Calculated properties

oxygen vacancy in amorphous indium–zinc oxide (In:Zn atomic ratio 5:1), realization no. 5 of the 174-atom cell, electron chemical potential at the CBM, atomic reference ½O₂
functional: HISS
remark: a learned potential made the glass; not checked against measurements; corrected for the glass's own relaxation
E_f at the most stable site (q = +2): 1.81 eV

C on the O site of an amorphous HfO₂ film stacked between Ru(0001) electrodes, distance to the outermost electrode plane 9.2 Å, interface 1, in am-HfO₂, coordination 3 Hf, sheet density 10.5×10¹³ cm⁻²
functional: DFT (r2SCAN)
remark: one site in one model; includes a wider rearrangement of the stack; a lone defect's would differ; not checked against measurements
energy of formation with respect to graphite and isolated O₂ molecules, with the Fermi level set by the electrode: 7.01 eV

unpassivated (110) face of rutile-structured SnO₂, ordered monolayer of the carboxylic acid C8H8O2 (R-COOH → RCOO* + H*, R = benzyl, H* on a surface anion)
functional: BEEF-vdW on rev-vdW-DF2 geometries
remark: not checked against measurements; sensitive to the slab's thickness; a small difference, which magnifies errors; at one density or more, not every molecule is bonded to the surface; at one density or more, protons moved, so the layer isn't quite the equation's product
differential reaction energy per molecule from 3.11 to 4.66 molecules/nm² (negative = favorable): -0.2 eV

In-Ga-Zn oxide (amorphous, 2:1:3 metal atomic ratio), Zn atom (bonded to 4 O; 3.91 Å from the defect) at interstitial H (charge -1; as H on metal; nearest metals Zn at 1.6 Å, In at 1.9 Å, In at 3.1 Å, In at 3.3 Å and Zn at 3.5 Å)
functional: HSE06 on r2SCAN geometries
remark: such values missed their lab check; a learned potential made the glass; usually not the lowest form at this charge
⁶⁷Zn quadrupole coupling C_Q (eQV_zz/h): 22.4 MHz

regular Hf–O bond, near-interface, HfO₂ on Ge(001), 1.8 Å into the amorphous HfO2 from interface 1, the upper (001) face of Ge against HfO2, total charge 0, reaction: among the atoms of Hf-O + H2O, a step that breaks Ge-Ge, O-Hf, O-Hf, Hf-O and O-H and forms Ge-O, Hf-O, Hf-O and O-H
functional: RPBE
remark: one path at one site in one model; a more direct path may be much lower; an end point may not be fully relaxed; not checked against measurements
energy of the transition state relative to the final state: 2.37 eV

ZrSi2 [Cmcm], C migration by the interstitial mechanism, in the fastest direction, along [001], under 1 bar each of CH4 and H2, as if the solution stayed dilute and no compound formed
functional: PBEsol + harmonic transition-state theory on rescaled r2SCAN geometries and vibrations
remark: not checked against measurements; the barrier within one plane is at rougher settings; one hop wasn't confirmed by a DFT saddle, so a barrier may be higher
log₁₀ of the permeability Φ (atoms m⁻¹ s⁻¹) at 100 °C: -38.2
log₁₀ of the permeability Φ (atoms m⁻¹ s⁻¹) at 400 °C: -8.8
log₁₀ of the permeability Φ (atoms m⁻¹ s⁻¹) at 800 °C: 5.0

clean (001)-oriented monoclinic HfO₂ surface, O atom (bonded to O, and to O of the surface) of intact adsorbed O3, coverage 0.95 × 10¹⁴ cm⁻²
functional: r2SCAN ΔSCF on r2SCAN+rVV10 geometries
remark: not checked against measurements; the surface is metastable, as it has a lower form; at best metastable, as a reacted form is lower; a bond of the surface opens; less sure, as electrons probably drifted into a level that the hole pulls down
ΔBE(O 1s) vs. O bonded to O in O₃(g): -0.99 eV
O 1s binding-energy shift due to final-state effects (relative to O bonded to O in O₃ gas): -2.41 eV

bilayer of ZrSSe (Se-Zr-S from the bottom) on ZrSSe (S-Zr-Se from the bottom) in AbC AcB stacking, anion positions in capital letters, lowest atomic plane first
functional: HSE06 on r2SCAN+rVV10 geometries
remark: not checked against measurements
interlayer electrostatic potential difference (top minus bottom, averaged over each layer's atoms): 52.4 mV

Ta at the Cu/SiO₂ coincidence phase boundary, (111) plane of Cu against the O-terminated (0001) plane of α-quartz SiO₂, 1 solute per 0.66 nm², 4:1 surface unit cell match, twist angle 0°, SiO₂ strain 2.8% and 2.8%
functional: RPBE
remark: the same calculation in r2SCAN missed its lab check; an idealized interface, with no sites tried inside the SiO2; may depend strongly on the coverage; the conductor would break within itself first; the bare oxygen-rich face may have a lower form
change in ideal work of separation per segregant atom, Rice-Wang thermodynamic model, segregant on the Cu fracture surface (negative if embrittling): 1.84 eV

inward diffusion of C at the Si-terminated MnP-type RhSi(011) surface, axes b < a < c, 1.3 C atoms/nm², from its most stable site on the surface to that up to 2.15 Å deep
functional: RPBE on rescaled rev-vdW-DF2 geometries
remark: not checked against measurements; a lower route may have been missed
E_a (overall, without ZPE): 1.65 eV

hydrolysis of TaO(OH)₂–OTaO(OH)₂ (a cluster mimicking Ta₂O₅) at the Ta–O bond promoted by NH₃(aq), explicit solvation by 3 extra waters, 1 molar etchant, hydrolytic mechanism
functional: r2SCAN-D4/SMD//B3LYP-D4
remark: this method missed its lab check; includes the metal's uptake of water; the metal may hold too few waters; forms with a further bridge, which can be much lower, were left out
reactant-complex free energy at 25 °C, referenced to the free reactants: -122.2 kJ mol⁻¹
Gibbs energy ΔG of the post-reactive complex relative to the reactants at infinite separation (25 °C): -63.6 kJ mol⁻¹

amorphous In-Ga-Zn oxide (In:Ga:Zn = 3:2:1), O atom (neighbours Ga at 1.92 Å (which has 5 O), In at 2.17 Å (6 O), In at 2.20 Å (5 O), In at 2.32 Å (5 O)), defect-free, quenched sample 1, 1 eV broadening, energy scale calibrated to ZnO's measured peak
functional: LAK with a full core hole on r2SCAN geometries
remark: such values missed their lab check; a learned potential made the glass
leading-edge position of the O K-edge XAS at σ_abs = 0.25 Mb: 532.01 eV
center of mass of the O K-edge XAS spectrum between 528 and 548 eV: 538.42 eV
O K-edge XAS peak position (1st of 2 peaks): 533.6 eV
O K-edge photoabsorption peak location (no. 2 of 2): 538.4 eV

Mo adatom on the Si-terminated (101) surface of C11b MoSi₂, unreconstructed surface, lowest-energy termination
functional: DFT (PBEsol)
remark: the same calculation in r2SCAN missed its lab check on pure metals' adatoms; a lower path may exist; this ideal face wouldn't be stable in equilibrium
migration barrier across [010]: 1.69 eV

gaseous P(SiH3), name: (silyl)phosphorus
functional: binary-encounter-Bethe (BEB) theory on G0W0 levels//ωB97X-D3(BJ)
remark: not checked against measurements
total ionisation cross section σ_ion for 70 eV electrons: 8.60 Å²
total ionisation cross section σ_ion for 100 eV electrons: 7.86 Å²
total ionisation cross section σ_ion for 200 eV electrons: 5.69 Å²
total ionisation cross section σ_ion for 500 eV electrons: 3.10 Å²
total ionisation cross section σ_ion for 1000 eV electrons: 1.82 Å²

cubic WN [No. 221], interstitial carbon diffusion, C kicks out N and takes its lattice site en route
functional: PBEsol on rescaled r2SCAN geometries
remark: not checked against measurements; a lower path may have been missed; reaching this path from the most stable site may cost more
migration barrier for 3D diffusion without ZPE correction: 5.54 eV
energy barrier to diffusion in 3D with zero-point vibrational energy from r2SCAN: 5.53 eV

bimolecular gas-phase exchange WH(CH₃)₅ + AlH₃ → WH₂(CH₃)₄ + AlH₂(CH₃)
functional: ωB97M-V//ωB97X-D3(BJ)
κ_Eckart (highest TS, 100 °C): 1
κ_Eckart (highest TS, 200 °C): 1
κ_Eckart (highest TS, 300 °C): 1
κ_Eckart (highest TS, 400 °C): 1